At the HSE06 ΔSCF on r2SCAN+rVV10 geometries level, an N atom (in C12H33N4Ti; bonded to 2 C and Ti; N-C 1.45 to 1.46 Å, N-Ti 1.90 Å; one of 2 alike) of reacted Ti(NEtMe)4 (turned into C12H33N4Ti (with H from the slab, on O)) on α-cristobalite SiO2(101) with 4.9 Q³ silanols/nm² (coverage 0.61 × 10¹⁴ cm⁻²) (remark: not checked against measurements; other products may be lower) shows a core-level N 1s binding-energy shift (relative to N bonded to 2 C and Ti in gaseous Ti(NEtMe)4) of 0.33 eV.
At the scalar-relativistic LDA level, the Zr + Sb system (two neutral atoms in free space) (lowest potential curve found, separated-atom asymptote set to zero) (remark: not checked against measurements) shows an energy relative to the separated atoms at R = 0.35 Å of 8096.5 eV, an energy relative to the separated atoms at R = 0.4 Å of 5555.0 eV, an energy relative to the separated atoms at R = 0.45 Å of 3958.4 eV, an energy relative to the separated atoms at R = 0.5 Å of 2928.3 eV, an energy relative to the separated atoms at R = 0.6 Å of 1692.6 eV and an energy relative to the separated atoms at R = 0.7 Å of 998.5 eV.
At the r2SCAN + T-matrix and Boltzmann transport level, Al at an interstitial site in c-Si (q = +1, without phonon-carrier scattering) (remark: this method missed its lab check on dopants that give free carriers) shows a lattice thermal conductivity (LTC) with 1 × 10^17 defects/cm^3 at T = 300 K of 165 W/(m·K), a κ_L at 300 K with 1 × 10¹⁸ defects/cm³ of 163 W/(m·K), a lattice thermal conductivity at 300 K for a defect concentration of 1 × 10¹⁹ cm⁻³ of 152 W/(m·K), a κ_L at 300 K with 1 × 10²⁰ defects/cm³ of 107 W/(m·K) and a lattice part of the thermal conductivity at 300 K with 1 × 10²¹ defects per cm³ of 51.4 W/(m·K).
At the DFT (PBEsol) level, the band of the rock of NH2 bonded to Si (2 modes per cell) at the reacting site before the step N-H* + Si(nPr)Cl3 → N-Si(nPr)Cl2* + HCl on β-Si3N4(0001) with 6.0 NH2 and 6.0 NH per nm² (1.5 nm² cell) (remark: such values missed their lab check in r2SCAN+rVV10; less sure, as it couples to atoms that were held) shows an intensity-weighted band center in the harmonic approximation of 849 cm⁻¹.
At the DFT (r2SCAN) level, Ga on Mg's site in MgO (space group Fm-3m) shows a Bader charge of the Ga atom in charge state +1 of 1.94 e.
According to HSE06-D3(BJ)//r2SCAN+rVV10 with a ωB97M-V cluster correction, the reaction Cl* + H* → HCl(g) (recombinative desorption) at neighbouring atoms of two dimers in one row (Ge-Cl and Ge-H) on otherwise H-covered Ge(001)-2×1 (2.56 nm² cell) (remark: r2SCAN+rVV10 missed its lab check on barriers; no saddle was found) has an activation energy E_a of 2.46 eV.
At the RPBE on r2SCAN+rVV10 geometries level, one Ag atom on free-standing pristine hexagonal bilayer SiO2 (remark: the same calculation in r2SCAN+rVV10 missed its lab check) shows a depth of the deepest binding site below the free-atom energy (positive if bound) of -0.93 eV and an energy at the penetration transition state, referenced to the free atom of 1.45 eV.
According to DFT (r2SCAN), the threading edge (a-type) dislocation in AlN (space group P63mc) (Burgers vector 1/3⟨11-20⟩, line along [0001], glide plane (1-100), core structure: 5/7 ring, dipole array with cores 18 Å apart) (remark: not checked against measurements) has an E_core + E_el per unit length of dislocation of 2.989 eV/Å, a Kb²/4π of 0.867 eV/Å and an excess volume per unit length of dislocation line of 2.0 Å³/Å.